Computed values

PtHfSSe₃ (P3m1, trigonal), (0001) biaxial strain, ε = +4.5% by HSE06+D3 (remark: without LO-TO splitting) → highest Γ-point phonon frequency 282 cm^-1